HSE06 ΔSCF on r²SCAN+rVV10 geometries predicts that a surface O atom (bonded to 2 Hf, and to C of the adsorbate; 0.1 Å above the adsorbate-free surface's top heavy atom) beside intact adsorbed hexafluorobutadiene on bare monoclinic HfO2(-111) (coverage 0.76 per nm²) (remark: its lab check passed, but had no case like this; at best metastable, as a reacted form is lower) has a core-level O 1s binding energy (from the vacuum level of the adsorbate-free surface, calibrated to one measured line) of 537.58 eV and a core-level O 1s binding-energy shift (relative to the substrate's own line) of 2.10 eV.

PBEsol ΔSCF on r²SCAN+rVV10 geometries predicts that a surface O atom (bonded to 2 Zn, and to Si of the adsorbate; 1.5 Å below the adsorbate-free surface's top heavy atom) beside reacted SiHCl3 (split into Cl2HSi (on O) and Cl (on Zn)) on fluorinated wurtzite ZnO(10-10) with 11.9 F per nm² (areal coverage of 0.75 per square nanometer) (remark: its lab check passed, but had no case like this; the surface is metastable, as it has a lower form; other products may be lower) has a core-level O 1s binding energy (from the vacuum level of the adsorbate-free surface, calibrated to one measured line) of 538.63 eV and a core-level O 1s binding-energy shift (relative to the substrate's own line) of 1.43 eV.

PBEsol ΔSCF on r²SCAN+rVV10 geometries predicts that an O atom (in C4H12NO3Si; bonded to O and C) of the adsorbed product of the step O-SiMe2(NMe2)* + O3 → O-SiMe(NMe2)(OOOMe)* (earlier: SiMe2(NMe2)2 binds at O-H and loses NMe2 as HNMe2) on α-cristobalite SiO2(101) with 4.9 single silanols per nm² (coverage 0.61 per nm²) (remark: its lab check passed, but had no case like this; the product may have lower forms; less sure, as electrons probably drifted into a level that the hole pulls down) has a core-level O 1s binding energy (from the vacuum level of the adsorbate-free surface, calibrated to one measured line) of 539.49 eV and a core-level O 1s binding-energy shift (relative to the substrate's own line) of 1.55 eV.

HSE06 ΔSCF on r²SCAN+rVV10 geometries gives a surface O atom (bonded to H and Zr, and to Hf of the adsorbate; 0.5 Å above the adsorbate-free surface's top heavy atom) beside intact adsorbed HfF4 on (-111)-oriented monoclinic ZrO2 after surface hydroxylation (4.5 × 10¹⁴ OH/cm² in bridging sites) (areal coverage of 0.75 per square nanometer) (remark: its lab check passed, but had no case like this; a bond of the surface opens) a core-level O 1s binding energy (from the vacuum level of the adsorbate-free surface, calibrated to one measured line) of 536.81 eV and a core-level O 1s binding-energy shift (relative to the substrate's own line) of 2.18 eV.

HSE06 ΔSCF on r²SCAN+rVV10 geometries predicts that a surface O atom (bonded to 3 La, and to Hf of the adsorbate; 0.7 Å below the adsorbate-free surface's top heavy atom) beside intact adsorbed HfCl4 on hydroxylated hexagonal La2O3(0001) (10.0 OH/nm²) (areal coverage of 0.83 per square nanometer) (remark: its lab check passed, but had no case like this; one of several forms of this termination; the surface is metastable, as it has a lower form; a bond of the surface opens; a little less sure, as it converged slowly) has a core-level O 1s binding energy (from the vacuum level of the adsorbate-free surface, calibrated to one measured line) of 533.09 eV.